Computed values

According to r²SCAN+rVV10, a surface Co atom (bonded to 9 Co, and to N of the adsorbate; 0.2 Å above the adsorbate-free surface's top heavy atom) beside intact adsorbed NH3 on clean Co(0001) (surface coverage 1.19 nm⁻²) has a shortest bond length Co-Co of 2.49 Å, a longest bond length Co-Co of 2.52 Å and a bond length Co-N (to the adsorbate) of 2.09 Å.